Calculated properties

Calculations on CrB-type NbB [Cmcm] (ε_biax = +3% in the (010) plane) with r2SCAN-L yield a 589 nm reflectivity of 51.30 %, a refractive index at 589 nm of 3.176, a 589 nm extinction coefficient of 2.941, a refractive index at 193 nm of 1.834 and a 193 nm extinction coefficient of 2.302.
Calculations on ordered In₀.₃₇₅Ga₀.₅Al₀.₁₂₅As [Pm] with DFT-PBEsol yield a 589 nm reflectivity of 39.88 %, a refractive index at 589 nm of 4.298, a 589 nm extinction coefficient of 0.727, a refractive index at 193 nm of 1.045 and a 193 nm extinction coefficient of 2.504.
Calculations on Nb₂Ru [I4/mmm] with r2SCAN+rVV10 yield a 589 nm reflectivity of 59.73 %, a refractive index at 589 nm of 4.484, a 589 nm extinction coefficient of 3.803, a refractive index at 193 nm of 1.064 and a 193 nm extinction coefficient of 2.928.
Calculations on V₂MnAl [P4₂/mmc] with DFT-r2SCAN yield a 589 nm reflectivity of 65.08 %, a refractive index at 589 nm of 3.866, a 589 nm extinction coefficient of 4.539, a refractive index at 193 nm of 1.392 and a 193 nm extinction coefficient of 1.922.
With DFT-r2SCAN, we obtain for CaCoNiPb2 [P42/mmc] a 589 nm reflectivity of 43.89 %, a refractive index at 589 nm of 2.954, a 589 nm extinction coefficient of 2.329, a refractive index at 193 nm of 1.129 and a 193 nm extinction coefficient of 2.177.
With DFT-r2SCAN, we obtain for WCoCu [I4mm] (on the lattice of WRuCu) a 589 nm reflectivity of 59.11 %, a refractive index at 589 nm of 4.360, a refractive index at 193 nm of 1.251 and a 193 nm extinction coefficient of 2.309.
With DFT-PBEsol, we obtain for ordered In₀.₅Ga₀.₃₇₅Al₀.₁₂₅Sb [P-4m2] a 589 nm reflectivity of 43.10 %, a refractive index at 589 nm of 4.023 and a 193 nm extinction coefficient of 2.065.
With DFT-r2SCAN, we obtain for Pb2SnNb3O9 [Cmmm] a 589 nm reflectivity of 40.97 %, a refractive index at 589 nm of 0.427, a 589 nm extinction coefficient of 0.926, a refractive index at 193 nm of 2.121 and a 193 nm extinction coefficient of 2.024.
Calculations on ZnTa₂O₆ [P4₂/mnm] (ε_biax = +0.5% in the (100) plane) with HSE06+BSE yield a 589 nm reflectivity of 16.89 % and a refractive index at 589 nm of 2.395.
Calculations on La2Ni4CuSi3 [P-4m2] (-1.5% biaxial strain in the (110) plane) with MS1 yield a 589 nm reflectivity of 54.95 %, a refractive index at 589 nm of 2.503, a 589 nm extinction coefficient of 3.154, a refractive index at 193 nm of 1.605 and a 193 nm extinction coefficient of 2.052.
Calculations on Ca2MgO2I2 [C2/m] with HSE06+BSE yield a 589 nm reflectivity of 13.88 % and a refractive index at 589 nm of 2.187.
Calculations on PbS [I4/mmm] with DFT-r2SCAN yield a 589 nm reflectivity of 42.25 %, a refractive index at 589 nm of 4.536, a refractive index at 193 nm of 0.848 and a 193 nm extinction coefficient of 1.725. In experiments on PbS (Fm-3m), the refractive index is 4.1 (bulk).
With DFT-PBEsol, we obtain for BeAu₂F₄ [I-42m] (lattice fixed to that of BeAg₂F₄) a 589 nm reflectivity of 12.96 %, a refractive index at 589 nm of 2.058, a 589 nm extinction coefficient of 0.327, a refractive index at 193 nm of 1.699 and a 193 nm extinction coefficient of 0.635.
With DFT-PBEsol, we obtain for WBO₄ [I-4] a 589 nm reflectivity of 7.523 %, a refractive index at 589 nm of 1.749, a 589 nm extinction coefficient of 0.087, a refractive index at 193 nm of 1.373 and a 193 nm extinction coefficient of 1.018.
With DFT-r2SCAN, we obtain for Hf₄AlC₂As [P-6m2] (lattice fixed to that of Hf₄SnC₂As) a 589 nm reflectivity of 45.83 %, a refractive index at 589 nm of 3.043, a 589 nm extinction coefficient of 2.474, a refractive index at 193 nm of 1.970 and a 193 nm extinction coefficient of 1.877.
Calculations on Sc₃As₂Se [P-3m1] with DFT-r2SCAN yield a 589 nm reflectivity of 32.93 %, a refractive index at 589 nm of 3.096, a 589 nm extinction coefficient of 1.299, a refractive index at 193 nm of 1.846 and a 193 nm extinction coefficient of 1.790.
Calculations on HfSe₃ [P2₁/m] (ε_biax = -3% in the (001) plane) with DFT (LDA) yield a 589 nm reflectivity of 48.11 %, a refractive index at 589 nm of 1.610, a 589 nm extinction coefficient of 2.366, a refractive index at 193 nm of 1.776 and a 193 nm extinction coefficient of 2.342.
With DFT (LDA), we obtain for NiAs-type ScTe (ε_biax = -1.5% in the (10-10) plane) a 589 nm reflectivity of 31.97 %, a refractive index at 589 nm of 2.199, a 589 nm extinction coefficient of 1.642, a refractive index at 193 nm of 1.717 and a 193 nm extinction coefficient of 2.378.
With EV93, we obtain for Fe₆GaGe [P-6m2] (ε_biax = -3% in the (0001) plane) a 589 nm reflectivity of 61.44 %, a refractive index at 589 nm of 3.039, a 589 nm extinction coefficient of 3.900, a refractive index at 193 nm of 1.890 and a 193 nm extinction coefficient of 2.135.
Calculations on Pb₂FeTaO₆ [P4/mmm] (ε_biax = -1.2% in the (110) plane) with DFT-r2SCAN (remark: not the ground state) yield a 589 nm reflectivity of 22.46 %, a refractive index at 589 nm of 2.801, a 589 nm extinction coefficient of 0.041, a refractive index at 193 nm of 2.119 and a 193 nm extinction coefficient of 1.927.
With DFT-r2SCAN, we obtain for Cu₃PO₄ [P-43m] a 589 nm reflectivity of 13.31 %, a refractive index at 589 nm of 2.098, a 589 nm extinction coefficient of 0.288, a refractive index at 193 nm of 1.876 and a 193 nm extinction coefficient of 0.806.
Calculations on Nb5Mn4Rh [P4/mmm] with DFT-PBEsol yield a 589 nm reflectivity of 65.67 %, a refractive index at 193 nm of 0.803 and a 193 nm extinction coefficient of 2.904.
With DFT-PBEsol, we obtain for TaVSi₆C₈ [Pm] (+1.5% strain applied along the [100] axis) a 589 nm reflectivity of 31.56 %, a refractive index at 589 nm of 3.354, a 589 nm extinction coefficient of 0.803, a refractive index at 193 nm of 3.065 and a 193 nm extinction coefficient of 1.879.
With EV93, we obtain for antiperovskite Sr₃SnO [Pm-3m] (-3% (001) biaxial strain, out-of-plane dimension fixed) a 589 nm reflectivity of 34.93 %, a refractive index at 589 nm of 3.200, a 589 nm extinction coefficient of 1.426, a refractive index at 193 nm of 0.984 and a 193 nm extinction coefficient of 1.383.